{"compound": "Bi_2 cluster on the clean RuAl(110) surface", "system": "most stable 3D or vertical isomer", "method": "PBEsol", "closest Bi···Bi contact within the cluster [angstrom]": 2.74, "minimum distance to surface Ru atoms [angstrom]": 2.69, "Bader net charge on the supported cluster (positive = electron-deficient) [e]": 0.06, "Σm_Hirshfeld over the cluster atoms (spin only) [μB]": 0.7, "energy to detach the cluster from the support with its shape held frozen (positive if bound) [eV]": 2.11}